compound; symmetry; system; method; remark; result
Ta2AlC; P6_3/mmc, hexagonal; diffusion of interstitial germanium; DFT-r2SCAN; -; "magnetic moment of the germanium atom in the minimum-energy configuration 0 μ_B; relaxation volume Ω_rel of the lowest-energy state 11.9 Å³; d_min(Ge-Al) in the lowest-energy configuration 2.35 angstrom; d_min(Ge-Ta) in the lowest-energy configuration 2.79 angstrom"
amorphous multicomponent oxide with In, Ga and Zn cations in a mole ratio of 5:1:6; -; "O atom (bonded to 1 In, 1 Ga and 2 Zn; 2.19 Å from the defect) at interstitial H (charge +1; as a hydroxyl; nearest metals Zn at 2.4 Å, Ga at 2.6 Å, Zn at 2.6 Å, Zn at 2.7 Å and In at 2.8 Å)"; HSE06 on r²SCAN geometries; "such values missed their lab check; a learned potential made the glass"; ¹⁷O C_Q -3.20 MHz
Ru₁ on 1.5% biaxially strained (tensile) monolayer WSe2; -; -; r²SCAN+rVV10; -; "shortest distance to an Se atom at the most stable adsorption site 2.38 angstrom; perpendicular height over the clean surface's highest atom, in the most favorable site 1.20 angstrom; q_Bader at the most stable adsorption site 0.20 e; Hirshfeld spin moment (absolute value) of the adsorbed atom at its global-minimum adsorption site 1.48 μ_B"
amorphous In-Ga-Zn oxide (In:Ga:Zn = 3:2:1); -; "O atom (bonded to 3 In and 1 Zn; 3.62 Å from the defect) at an O vacancy (charge +2; the missing O was bonded to 1 In, 1 Ga and 1 Zn; nearest metals In at 2.2 Å, Ga at 2.5 Å, Zn at 2.7 Å, Zn at 2.7 Å and In at 3.5 Å)"; DFT-r2SCAN; "such values missed their lab check; a learned potential made the glass"; "¹⁷O C_Q 3.74 MHz; electric-field-gradient (EFG) asymmetry η 0.56"